WC run on neodymium manganite (#221) (remark: not the ground state) finished: density of states within about 0.2 eV of the Fermi level = 1.608 states/eV per atom, spin polarisation near the Fermi level = 85.06 %, largest spin moment on one atom = 3.213 μB; vs lab value: NdMnO3 (orthorhombic perovskite, Pnma): ordered moment 4.1 μB (for Mn, 2 K, A-type antiferromagnetic Mn order, neutron powder diffraction)
vdW-DF run on Hf3PtSi4 (Pm) finished: density of states within about 0.2 eV of the Fermi level = 0.335 states/eV per atom
GGA-PBEsol run on Sn4InPdY2 (#123), +3% [110] uniaxial strain finished: density of states within about 0.2 eV of the Fermi level = 0.499 states/eV per atom, energy relative to the unstrained cell = 3.967 meV/atom, uniaxial stress, positive in tension = 1.885 GPa
GGA-PBE run on ordered Co2Hf0.5Zr0.5Si2 (#65), -1.5% [010] uniaxial strain finished: density of states within about 0.2 eV of the Fermi level = 0.578 states/eV per atom, energy relative to the unstrained cell = 2.589 meV/atom, uniaxial stress, positive in tension = -3.788 GPa
GGA-PBEsol run on CuRu3Al2 (P-3m1) finished: density of states within about 0.2 eV of the Fermi level = 1.122 states/eV per atom
DFT-LDA run on silver aluminium telluride (#156) finished: density of states within about 0.2 eV of the Fermi level = 0.193 states/eV per atom, mean Fermi velocity = 2.917 10⁵ m/s
GGA-PBEsol run on Ru4HfSrSi4 (#12), (010) biaxial strain, ε = -1.6% finished: density of states within about 0.2 eV of the Fermi level = 0.479 states/eV per atom, energy relative to the unstrained cell = 7.079 meV/atom, mean in-plane stress, positive in tension = -4.388 GPa
LAK run on Fe2BiLaO6 (#155), spin polarisation off finished: density of states within about 0.2 eV of the Fermi level = 1.131 states/eV per atom